{"formula": "Ra2AmIrO6", "sg": "Fm-3m", "case": "193Ir Mössbauer spectrum", "xc": "r²SCAN", "isomer shift against Ir metal (Ir) [mm/s]": -0.63, "quadrupole splitting (Ir) [mm/s]": 0.00}
{"formula": "Mg8IrIn2", "sg": "Immm", "case": "193Ir Mössbauer spectroscopy", "xc": "r²SCAN", "isomer shift against Ir metal (Ir) [mm/s]": 0.46}
{"formula": "HfVIrAl", "sg": "F-43m", "case": "193Ir Mössbauer spectroscopy", "xc": "r²SCAN", "isomer shift against Ir metal (Ir) [mm/s]": 0.55, "quadrupole splitting (Ir) [mm/s]": 0.00}
{"formula": "SrIr4P3", "sg": "P4/mmm", "case": "193Ir Mössbauer spectroscopy", "xc": "r²SCAN", "isomer shift against Ir metal (Ir) [mm/s]": -0.67}
{"formula": "IrPdZnAl", "sg": "P4mm", "case": "193Ir Mössbauer spectroscopy", "xc": "r²SCAN", "isomer shift against Ir metal (Ir) [mm/s]": -0.79}
{"formula": "Mn2IrPt9", "sg": "P4/mmm", "case": "193Ir Mössbauer spectroscopy", "xc": "r²SCAN", "isomer shift against Ir metal (Ir) [mm/s]": -0.75}
{"formula": "IrPtGe4", "sg": "I4_1/amd", "case": "193Ir Mössbauer spectroscopy", "xc": "r²SCAN", "isomer shift against Ir metal (Ir) [mm/s]": 0.30}
{"formula": "Ti6IrPt5", "sg": "C2/m", "case": "193Ir Mössbauer spectroscopy", "xc": "r²SCAN", "isomer shift against Ir metal (Ir) [mm/s]": 1.09}
{"formula": "Hf3IrPd2Al3", "sg": "P-62m", "case": "193Ir Mössbauer spectroscopy", "xc": "r²SCAN", "isomer shift against Ir metal (Ir) [mm/s]": 1.61}
{"formula": "Ca2IrPdSn4", "sg": "Amm2", "case": "193Ir Mössbauer spectroscopy", "xc": "r²SCAN", "isomer shift against Ir metal (Ir) [mm/s]": -0.46}
{"formula": "Y3Ir2Al9", "sg": "Immm", "case": "193Ir Mössbauer spectroscopy", "xc": "r²SCAN", "isomer shift against Ir metal (Ir) [mm/s]": -0.03}
{"formula": "Ti4IrBi2", "sg": "I4/mcm", "case": "193Ir Mössbauer spectroscopy", "xc": "r²SCAN", "isomer shift against Ir metal (Ir) [mm/s]": 2.41}
{"formula": "LiVIrGa", "sg": "F-43m", "case": "193Ir Mössbauer spectroscopy", "xc": "r²SCAN", "isomer shift against Ir metal (Ir) [mm/s]": 1.23, "quadrupole splitting (Ir) [mm/s]": 0.00}
{"formula": "Sc3IrZn3Ge2", "sg": "P-62m", "case": "193Ir Mössbauer spectroscopy", "xc": "r²SCAN", "isomer shift against Ir metal (Ir) [mm/s]": 0.87}
{"formula": "Ca2IrBiN", "sg": "P4/mmm", "case": "193Ir Mössbauer spectroscopy", "xc": "r²SCAN", "isomer shift against Ir metal (Ir) [mm/s]": 1.49}
{"formula": "Ti3NiIr2In2Ga", "sg": "Amm2", "case": "193Ir Mössbauer spectroscopy", "xc": "r²SCAN", "isomer shift against Ir metal (Ir) [mm/s]": 1.02}